Simulation summary

Formula; Space group; System; Method; Remark; Result
amorphous gallium-zinc oxide (1:5 Ga:Zn); -; "O atom (of a hydroxyl; neighbours Zn at 2.02 Å (which has 4 O), Zn at 2.06 Å (4 O), Zn at 2.07 Å (2 O); H at 1.017 Å; 1.02 Å from the defect) at interstitial H (charge -1; as a hydroxyl; nearest metals Zn at 2.5 Å, Zn at 2.5 Å, Zn at 2.6 Å, Zn at 2.6 Å and Zn at 2.9 Å)"; HSE06 ΔSCF on r2SCAN geometries; "a learned potential made the glass; it may ionize in a larger cell; metals trap two of the electrons, and in HSE06 such forms are almost never as stable as charge +1; includes a lasting rearrangement of the glass; without the cell's charged background, about 0.2 eV higher per unit of positive charge"; E_B(O 1s) − ⟨E_B(O 1s, defect-free film)⟩ 0.66 eV
Ru; P63/mmc, hexagonal; P adatom on the (0001) surface, unreconstructed, with the A step (close-packed, with a square microfacet), on the vicinal (01-19) surface with terraces 10.5 Å wide on average, between A and B steps in turn, one P per 8.1 Å of step, with P in the terrace's middle, in an hcp hollow, bonded to 3 Ru of the terrace; GGA-PBEsol; converged only to about 0.04 eV; ΔΦ relative to the clean surface 0.02 eV